Al10MoNb (space group No. 148), Mn incorporated on the Mo sublattice (MnMo), sublattice concentration 1/4
functional: r²SCAN+rVV10
remark: doubtful
substitution energy E_sub: 0.89 eV

PPd3 (space group No. 62), Te incorporated on the P sublattice (TeP), sublattice concentration 1/8
functional: DFT (r2SCAN)
substitution energy E_sub: 1.68 eV

Al3GaO6 (space group Cm), Si substituting for Al (site 1 of 3), 1 in 9
functional: MACE-MPA-0 (machine-learned potential)
substitution energy E_sub: 2.24 eV

GaBP2 (space group R3m), Sn substituting for Ga, 1 in 7
functional: rev-vdW-DF2
remark: doubtful
substitution energy E_sub: 2.11 eV

Ge2Sc2Te5 (space group No. 164), As incorporated on the Te sublattice (AsTe) (next to 6 Ge), sublattice concentration 1/20
functional: DFT (LDA)
substitution energy E_sub: 0.36 eV

GeSi11 (space group No. 156), Mg incorporated on the Si sublattice (MgSi) (site 9 of 11), sublattice concentration 1/44
functional: PET-OMat-S (machine-learned potential)
substitution energy E_sub: 2.06 eV

NZr (space group No. 194), C incorporated on the N sublattice (CN), +0.8% (0001) epitaxial strain, dopant fraction 1/18
functional: optB88-vdW
remark: doubtful: it includes the strain energy of another functional's geometry
substitution energy E_sub: 2.10 eV

δ-MoN (space group P63mc), Bi substituting for Mo (site 2 of 2), 1 in 16
functional: revPBE
remark: doubtful: it includes the strain energy of another functional's geometry
substitution energy E_sub: 6.68 eV

As2CaNi2 (space group No. 139), P incorporated on the As sublattice (PAs), sublattice concentration 1/10
functional: DFT (PBE)
substitution energy E_sub: -0.50 eV

TaSiC2 (space group P3m1), P substituting for C (site 5 of 6), 1 in 18
functional: DFT (PBEsol)
substitution energy E_sub: 0.09 eV

Ga3AlO6 (space group R3), Zn substituting for Ga (site 1 of 3), 1 in 12
functional: AM05
remark: doubtful: it includes the strain energy of another functional's geometry
substitution energy E_sub: 2.72 eV

O4SiTi (space group No. 5), Ta incorporated on the Ti sublattice (TaTi), sublattice concentration 1/6
functional: SevenNet-0 (machine-learned potential)
substitution energy E_sub: 1.15 eV

Hg2MgSTe2 (space group No. 156), vanadium incorporated on the Mg sublattice, sublattice concentration 1/4
functional: DFT (r2SCAN)
substitution energy E_sub: 1.57 eV

Ta2NbN3 (space group Amm2), Cl substituting for N (next to 2 Nb and 4 Ta), 1 in 15
functional: LAK
remark: doubtful: it includes the strain energy of another functional's geometry
substitution energy E_sub: 5.73 eV

SSeSn (space group No. 156), Cl incorporated on the Se sublattice (ClSe) (site 1 of 2), sublattice concentration 1/8
functional: PBE+D3(BJ)
remark: doubtful
substitution energy E_sub: -0.82 eV

Ni8GeSi3 (space group Pm), Zn substituting for Ni (site 5 of 8), 1 in 16
functional: DFT (PBEsol)
substitution energy E_sub: 1.34 eV

As2In3P (space group No. 25), S incorporated on the P sublattice (SP), sublattice concentration 1/4
functional: WC
remark: doubtful: it includes the strain energy of another functional's geometry
substitution energy E_sub: -0.17 eV

Ga2InN3 (space group No. 156), Ge incorporated on the In sublattice (GeIn), sublattice concentration 1/4
functional: DFT (PBEsol)
substitution energy E_sub: -0.32 eV

cuprite-type Ag2O, P incorporated on the O sublattice (PO), sublattice concentration 1/8
functional: SevenNet-l3i5 (machine-learned potential)
substitution energy E_sub: 1.27 eV

AgAl5 (space group No. 10), Ti incorporated on the Al sublattice (TiAl) (next to 1 Ag and 11 Al), sublattice concentration 1/30
functional: DFT (r2SCAN)
remark: doubtful: it includes the strain energy of another functional's geometry
substitution energy E_sub: -0.95 eV

AgAlTe2 (space group No. 166), Bi incorporated on the Te sublattice (BiTe), sublattice concentration 1/14
functional: DFT (r2SCAN)
remark: doubtful: it includes the strain energy of another functional's geometry
substitution energy E_sub: 1.47 eV

SnC (space group P63mc), Sb substituting for Sn (site 2 of 2), 1 in 16
functional: PET-MAD-S 1.6 (machine-learned potential)
substitution energy E_sub: 0.29 eV

Ru4GeSi3 (space group R3), Ga substituting for Ge, 1 in 4
functional: DFT (PBE)
remark: doubtful: it includes the strain energy of another functional's geometry
substitution energy E_sub: -0.05 eV

ordered HfS0.5Se0.5Te (space group No. 156), I incorporated on the S sublattice (IS), sublattice concentration 1/4
functional: SevenNet-0 (machine-learned potential)
remark: doubtful: it includes the strain energy of another functional's geometry
substitution energy E_sub: 0.54 eV